Simulation summary

Within HSE06 hybrid DFT, RbK3Cl4 (Pm-3m, cubic) is found to have a computed bandgap energy of 6.30 eV.

FeCH3PO3·H2O (Pc) was studied in HSE06 hybrid DFT, where its computed bandgap energy equals 4.08 eV.

La2TeI2 (R-3m, rhombohedral) was studied in HSE06 hybrid DFT, where its computed bandgap energy equals 0.00 eV.

Within HSE06 hybrid DFT, KLiF2 (I-42d) is found to have a computed bandgap energy of 8.74 eV.

Li2BaHfSi2O8 (C2/m, monoclinic) was studied in HSE06 hybrid DFT, where its computed bandgap energy equals 5.93 eV.

Within HSE06 hybrid DFT, MgS2O7 (C2, monoclinic) is found to have a computed bandgap energy of 7.61 eV.

Within HSE06 hybrid DFT, ThCl4 (I4_1/a, tetragonal) is found to have a computed bandgap energy of 5.40 eV.

Within r2SCAN meta-GGA, BaLa2Mn4Si4 (I4/mmm, tetragonal) is found to have a computed bandgap energy of 0.00 eV.

LiBaSb (P4/nmm, tetragonal) was studied in HSEsol, where its computed bandgap energy equals 0.63 eV.

CaNiO3 (Pnma, orthorhombic) (NM calculation) was studied in r²SCAN+U, where its computed bandgap energy equals 0.25 eV.

Within r2SCAN meta-GGA, Na5ScO2F4 (P-3m1, trigonal) is found to have a computed bandgap energy of 4.81 eV.

Li3AsSe4 (I-42m, tetragonal) was studied in DD-r²SCANH with spin-orbit coupling, where its computed bandgap energy equals 2.94 eV.

Within HSE06 hybrid DFT, Al4GeO8 (C2/m, monoclinic) is found to have a computed bandgap energy of 5.99 eV.

Cr3SbS6 (R3, rhombohedral) was studied in r2SCAN meta-GGA, where its computed bandgap energy equals 0.00 eV.

Sr2NbMoO6 (P21/c) was studied in r²SCAN+rVV10, where its computed bandgap energy equals 0.16 eV.

NaCu3TiS4 (P-43m) was studied in DD-r²SCANH with spin-orbit coupling, where its computed bandgap energy equals 3.01 eV.